Computed values

## Sn$_2$Si$_3$Ge$_4$C (P3m1)
PBE results
remark: doubtful: the cell and its end members may not have kept one structure
energy of mixing from Sn2Si3C5 and Sn2Si3Ge5 in the P3m1 structure: 239.1 meV/atom